Computed values

According to TASK, Al3 As2 Sb1 [I-4m2] (remark: doubtful) has an effective mass of electrons of 0.34 m_e. According to r²SCAN, Au1 Ga1 Mg1 Y1 [F-43m] (under uniaxial strain of +2% in the [110] direction) has a cell volume per atom of 20.5 Å3/atom.